Task: estimate the GGA-PBEsol result for randomly placed interstitial C atoms in RhSi (Pnma, no. 62) (6.0 defects per 100 lattice sites) (remark: the interstitials may not be on their most stable site; a cell changed shape, which a film might not allow).
Answer: root-mean-square displacement of the atoms from their lattice sites 0.17 Å, largest principal strain against the perfect crystal at equal volume (in any cell, uncertain by up to 2 points) 8.9 %, mean number of Si neighbors of an interstitial 2 and mean number of Rh neighbors of an interstitial 3

Task: estimate the GGA-PBEsol result for randomly placed Zr atoms on Sc sites in Al3Sc (Pm-3m, no. 221) (12% of Sc sites, equivalent to 2.9 per 100 total lattice sites).
Answer: root-mean-square displacement of the atoms from their lattice sites 0.01 Å and largest principal strain against the perfect crystal at equal volume (in any cell, uncertain by up to 2 points) 0.1 %

Task: estimate the GGA-PBEsol result for randomly placed Mo atoms on Ni sites in NiSi (Pnma, no. 62) (6% of Ni sites, equivalent to 3.1 per 100 total lattice sites) (remark: a cell changed shape, which a film might not allow).
Answer: root-mean-square displacement of the atoms from their lattice sites 0.10 Å and largest principal strain against the perfect crystal at equal volume (in any cell, uncertain by up to 2 points) 3.0 %

Task: estimate the GGA-PBEsol result for randomly placed Cl atoms on Si sites in RuSi (Pm-3m, no. 221) (12% of Si sites, equivalent to 6.1 per 100 total lattice sites).
Answer: root-mean-square displacement of the atoms from their lattice sites 0.14 Å and largest principal strain against the perfect crystal at equal volume (in any cell, uncertain by up to 2 points) 0.6 %

Task: estimate the GGA-PBEsol result for randomly placed Pd atoms on Ni sites in NiAl (Pm-3m) (6.1 per 100 lattice sites, or 12% of the Ni sites).
Answer: root-mean-square displacement of the atoms from their lattice sites 0.05 Å and largest principal strain against the perfect crystal at equal volume (in any cell, uncertain by up to 2 points) 0.2 %